Simulation summary

Compound	System	Theory	Shortest bond from adsorbate Cl to surface Rh [Å]
Cl₂ adsorbed on the clean Rh(111) surface	coverage 1.01 per nm², reacted: split into 2 × Cl (on Rh), 1 Cl-Cl bond opened	vdW-DF2	2.54